First-principles data

RPBE run on hexagonal Pd2Si (palladium silicide) [P-62m, #189], Fe2P-type phase, stretched in the [10-10] direction under uniaxial stress conditions finished: σ_true at 1% tensile strain = 0.91 GPa, σ_true at 2.5% tensile strain = 2.24 GPa
RPBE run on Ru [Fm-3m], in tension along [211], other stresses relaxed (remark: past the first instability in r2SCAN) finished: σ_true at 7.5% tensile strain = 27.1 GPa, σ_true at 10% tensile strain = 33.1 GPa, σ_true at 12.5% tensile strain = 37.5 GPa, σ_true at 15% tensile strain = 40.4 GPa, σ_true at 17.5% tensile strain = 41.9 GPa, σ_true at 20% tensile strain = 42.0 GPa
PBEsol run on hexagonal ZnS (zinc sulfide) [P6_3mc, #186], hexagonal wurtzite, tensile loading parallel to [10-10], cell otherwise free to deform finished: σ_true at 15% tensile strain = 12.1 GPa, σ_true at 16.2% tensile strain = 12.4 GPa, σ_true at 16.9% tensile strain = 12.5 GPa, σ_true at 17.5% tensile strain = 12.4 GPa, σ_true at 18.8% tensile strain = 12.0 GPa, σ_true at 20% tensile strain = 9.57 GPa
r2SCAN run on tetragonal W5Si3 (pentatungsten trisilicide) [I4/mcm, #140], W5Si3-type phase, stretched in the [001] direction under uniaxial stress conditions (remark: past the first instability in r2SCAN) finished: σ_true at 22.5% tensile strain = 29.3 GPa, σ_true at 25% tensile strain = 29.8 GPa, σ_true at 27.5% tensile strain = 30.4 GPa, σ_true at 30% tensile strain = 31.0 GPa, σ_true at 32.5% tensile strain = 31.5 GPa, σ_true at 35% tensile strain = 32.0 GPa
PBEsol run on cubic AlP (aluminum phosphide) [F-43m, #216], under uniaxial tension along [110], all other stress components relaxed finished: σ_true at 1% tensile strain = 1.21 GPa, σ_true at 2.5% tensile strain = 2.92 GPa, σ_true at 5% tensile strain = 5.55 GPa, σ_true at 7.5% tensile strain = 7.89 GPa, σ_true at 10% tensile strain = 9.94 GPa, σ_true at 12.5% tensile strain = 11.7 GPa
PBEsol run on W [Im-3m], ordered alloy with Mn on 1 of 16 W sites, neutral W15Mn cell of symmetry Pm-3m, in tension along [100], other stresses relaxed (remark: may be of another magnetic state) finished: σ_true at 1% tensile strain = 3.79 GPa, σ_true at 2.5% tensile strain = 9.05 GPa, σ_true at 5% tensile strain = 16.7 GPa, σ_true at 7.5% tensile strain = 22.5 GPa, σ_true at 10% tensile strain = 25.7 GPa, σ_true at 12.5% tensile strain = 26.7 GPa
PBEsol run on cubic BAs (boron arsenide) [F-43m, #216], [100] tensile test at a constant confining pressure of 8 GPa, other stresses relaxed, stress and strain measured from the hydrostatically compressed state finished: σ_true at 15% tensile strain = 39.6 GPa, σ_true at 17.5% tensile strain = 45.1 GPa, σ_true at 20% tensile strain = 50.1 GPa, σ_true at 22.5% tensile strain = 54.3 GPa, σ_true at 25% tensile strain = 57.0 GPa, σ_true at 27.5% tensile strain = 58.9 GPa
r2SCAN run on orthorhombic IrSi (iridium monosilicide) [Pnma, #62], MnP-type, b < a < c, uniaxial tension along [010], all other stress components relaxed (remark: past the first instability in r2SCAN) finished: σ_true at 30% tensile strain = 22.0 GPa